DFT results

Compound & Space group & System & Method & Remark & Result \\
\hline
Sc2LaO4 & Fd-3m, No. 227 & O_i[0], 56 atoms/cell & r2SCAN & doubtful: the average over energy may be far from the value at the Fermi level itself, and can even change the other way & density of electronic states g(E) within roughly 0.4 eV on either side of the Fermi level 0.187 states/eV per atom \\
CdZnSb2Te4Cl2 & C2/m, No. 12 & - & HSE06 & - & calculated band gap 1.4 eV \\
pyrite-type stannic oxide & - & Rh_Sn, substituted fraction x = 1/16 & LDA & - & total spin magnetic moment of the cell 1 μ_B; max. atomic spin moment ms 0.544 μ_B \\
NaK2SbCl6 & R3, No. 146 & Cl_i[0], 30 atoms/cell & TASK & - & total spin magnetic moment of the cell 1 μ_B; max. atomic spin moment ms 0.257 μ_B \\